Computed values

S vacancy in HgCdS2 (Pmn21) (site 2a at 0 0.08 0.62) was studied in DD-RSH-CAM (remark: further charges may be stable), where its ε(2+/0) − E_v equals 1.14 eV and its E_c − ε(2+/0) equals 0.46 eV. S vacancy in LaAgOS (P4/nmm) was studied in HSE06 (remark: further charges may be stable; The perfect crystal gains by a distortion that a defect or a carrier set off in another calculation, so it is probably unstable at 0 K, and these numbers are for the undistorted form), where its ε(2+/+) − E_v equals 0.88 eV, its E_c − ε(2+/+) equals 1.50 eV, its ε(+/0) − E_v equals 0.88 eV and its donor ionization energy (+/0) equals 1.49 eV.